First-principles data

Within r2SCAN+rVV10, Y2MgRuCl (yttrium magnesium ruthenium chloride) (P4/nmm) (remark: the magnetic order is undecided) is found to have a largest atomic moment of 0.08 μB, a magnetisation of 0.02 T, a size of the spin polarisation at Fermi level of 8 % and a lead of parallel spins over the best other order of 3.1 meV per magnetic atom.
Within DFT-r2SCAN, B1 C1 U1 (Cmcm) is found to have a largest atomic moment of 0.96 μB, a magnetisation of 0.00 T, a size of the spin polarisation at Fermi level of 0.0 % and a lead of parallel spins over the best other order of -23 meV per magnetic atom.
Tl2Mn2ThSe5 (thallium manganese thorium selenide) (C2/m) was studied in DFT-r2SCAN, where its largest atomic moment equals 4.14 μB, its magnetisation equals 0.00 T and its lead of parallel spins over the best other order equals -80.9 meV per magnetic atom.
the Zr-Zn-Al compound ZrZnAl (Imma) was studied in DFT-r2SCAN (remark: the magnetic order is undecided), where its largest atomic moment equals 0.37 μB, its magnetisation equals 0.00 T, its size of the spin polarisation at Fermi level equals 0.0 % and its lead of parallel spins over the best other order equals -4 meV per magnetic atom.
Within DFT-r2SCAN, La4Mg2Be3Si5 (lanthanum magnesium beryllium silicide) (Amm2) (remark: the magnetic order is undecided) is found to have a largest atomic moment of 0.17 μB, a magnetisation of 0.06 T and a size of the spin polarisation at Fermi level of 0.0 %.
Ge1 La1 N1 Ni1 (P4/nmm) was studied in DFT-r2SCAN (remark: the magnetic order is undecided), where its largest atomic moment equals 0.35 μB, its magnetisation equals 0.00 T, its size of the spin polarisation at Fermi level equals 0.0 % and its lead of parallel spins over the best other order equals -3 meV per magnetic atom.
YNi2ScO6 (yttrium nickel scandium oxide) (R3) was studied in r2SCAN+U, where its largest atomic moment equals 1.54 μB, its magnetisation equals 0.22 T and its lead of parallel spins over the best other order equals 17 meV per magnetic atom.
Within DFT-PBEsol, Li2V8Au3H7 (lithium vanadium gold hydride) (I-4m2) (remark: the magnetic order is undecided) is found to have a largest atomic moment of 0.73 μB, a magnetisation of 0.00 T, a size of the spin polarisation at Fermi level of 0.0 % and a lead of parallel spins over the best other order of -2 meV per magnetic atom.
Within DFT-PBEsol, Sc3Be4B4 (I4/mmm) (remark: the magnetic order is undecided) is found to have a largest atomic moment of 0.07 μB, a magnetisation of 0.03 T, a size of the spin polarisation at Fermi level of 59 % and a lead of parallel spins over the best other order of 3 meV per magnetic atom.
Within DFT-r2SCAN, CaZnP2 (R-3m) is found to have a largest atomic moment of 0.46 μB, a magnetisation of 0.00 T, a size of the spin polarisation at Fermi level of 0.0 % and a lead of parallel spins over the best other order of -34.1 meV per magnetic atom.
Within r2SCAN+rVV10, the Sc-Ti-Nb-In compound ScTi2Nb3In2 (P4/mmm) (remark: the magnetic order is undecided) is found to have a largest atomic moment of 0.25 μB, a magnetisation of 0.02 T, a size of the spin polarisation at Fermi level of 7 % and a lead of parallel spins over the best other order of -0.2 meV per magnetic atom.
Within r2SCAN+D4, Zr2TiTe2 (zirconium titanium telluride) (I4/mmm) is found to have a largest atomic moment of 1.31 μB, a magnetisation of 0.00 T, a size of the spin polarisation at Fermi level of 0.0 % and a lead of parallel spins over the best other order of -154 meV per magnetic atom.
Within DFT-r2SCAN, B2 Mg2 O4 Ti3 (R-3m) is found to have a largest atomic moment of 0.94 μB, a magnetisation of 0.00 T, a size of the spin polarisation at Fermi level of 0.0 % and a lead of parallel spins over the best other order of -80 meV per magnetic atom.
Within DFT-r2SCAN, gersdorffite (NiAsS) (P213) (remark: the magnetic order is undecided) is found to have a largest atomic moment of 0.36 μB, a magnetisation of 0.10 T, a size of the spin polarisation at Fermi level of 27 % and a lead of parallel spins over the best other order of 1 meV per magnetic atom.
Within DFT-r2SCAN, dhcp FeH (P63/mmc) is found to have a largest atomic moment of 2.53 μB, a magnetisation of 2.20 T, a size of the spin polarisation at Fermi level of 66 % and a lead of parallel spins over the best other order of 37 meV per magnetic atom. Experiment gives FeH (ε' (double hcp), P63/mmc) a saturation moment per atom of 1.1 μB (0 K, approximate, x about 1).
Ba2FeNbO6 (barium iron niobium oxide) (P4/mmm) was studied in DFT-r2SCAN, where its largest atomic moment equals 3.82 μB, its magnetisation equals 0.00 T and its lead of parallel spins over the best other order equals -199 meV per magnetic atom.